DFT results

With ωB97M(2)//PBE0-D3(BJ), we obtain for the gas-phase reaction CF3CHO → CF2CO + HF (remark: not checked against measurements) a reaction enthalpy at 298 K of 197.2 kJ/mol.
Calculations on the gas-phase protolysis MoH2Cp2 + HCl → MoH2CpCl + CpH with r²SCAN-D4//ωB97X-D3(BJ) (remark: the same calculation in ωB97M-V missed its lab check on transition metals' reaction enthalpies) yield an enthalpy of reaction at 298 K of 116.1 kJ/mol.